DFT results

Compound  Space group  Case  Functional  Remark  Surface energy [J/m²]
α-trilithium hexahydroaluminate(12-32) slab  -  -  r²SCAN  -  0.49
Hf2Ni(112) slab  I4/mcm, No. 140  spin polarization neglected  r²SCAN  -  2.13
Ti10Ga3Sb3(131) slab  Fmm2, No. 42  -  r²SCAN  -  1.74
Fe8Co(631) slab  I4/mmm, No. 139  -  r²SCAN  -  2.67
magnesium tin nitride(210) slab  Pna21, No. 33  -  r²SCAN  may be polar  1.88
C11H15BF2(021) slab  P-1, No. 2  -  r2SCAN+rVV10  -  0.14
Mg2Rh3Si(11-23) slab  R-3m, No. 166  -  r²SCAN  -  1.59
Y4NiMn3O12(11-2) slab  P-1, No. 2  -  r²SCAN  -  1.31
B20 ruthenium monosilicide(210) slab  -  -  r²SCAN  -  2.45
LaPdCuGa2(100) slab  P4/nmm, No. 129  -  r²SCAN  -  1.21
RbBiO2(110) slab  C2/c, No. 15  -  r²SCAN  -  0.26
Ti2NbSi(111) slab  P42/n, No. 86  -  GGA-PBEsol  -  2.37
Mg2BN2Br  C2/c  (001) surface  r²SCAN  -  0.58
Ti6GeN(10-14) slab  R-3m, No. 166  -  r²SCAN  -  2.28
Cs2Li2GeO4(010) slab  P-1, No. 2  -  r²SCAN  -  0.36
chalcopyrite cadmium tin diphosphide(001) slab  -  -  r²SCAN  -  0.72
ilmenite-type sodium metabismuthate(0001) slab  -  -  r²SCAN  -  0.33
Ba3Si4P6(011) slab  P21/m, No. 11  -  r²SCAN  -  0.61
C18H5BO2NSClF10  P-1  (110) surface  r2SCAN+rVV10  -  0.12
YBiO4(111) slab  P2/c, No. 13  -  r²SCAN  -  1.01
ZnFeO(PO4)  Cc  (010) surface  r2SCAN+U  perhaps lowered by a distortion  1.01
lithium monophosphide(100) slab  P21/c, No. 14  -  r²SCAN  -  0.29
Ga2SiTe(211) slab  I-42d, No. 122  -  r2SCAN+rVV10  -  0.84
ZnInAlO4(110) slab  Cmcm, No. 63  -  r²SCAN  -  1.16
Ag2TeS3  Cc  (010) surface  r²SCAN  -  0.28
Ho6NiSe5(010) slab  C2/m, No. 12  spin polarization neglected  r²SCAN  -  0.85
Ti4AlN2  Cmcm  (011) surface  r²SCAN  -  2.12
Si2BP(01-12) slab  R3m, No. 160  -  r²SCAN  -  1.04
epsilon-zinc dihydroxide(011) slab  -  -  r2SCAN+rVV10  -  0.73
EuGa4(110) slab  I4/mmm, No. 139  -  r²SCAN  -  0.78
GdFeAl4(011) slab  P21/m, No. 11  -  r²SCAN  -  1.47
Sm3Au3Bi4  I-43d  (411) surface  r²SCAN  may be polar  0.87